Compound  Case  Method  Remark  Ea,des of the gaseous product at 250 °C (Arrhenius) [eV]  log10 of the prefactor of desorption of the gaseous product in s⁻¹ at 250 °C  log10 of the desorption rate constant of the gaseous product in s⁻¹ at 250 °C
amorphous SiO2 with 4.1×10¹⁴ OH/cm²  reaction OH* + CF3COOH → O2CCF3* + H2O, cell footprint 1.45 nm², gas pressure set to 10 Pa  transition-state theory on r2SCAN+rVV10  not checked against measurements; one patch of a glass that a learned potential made; the slab has a lower form  0.57  15.7  10.2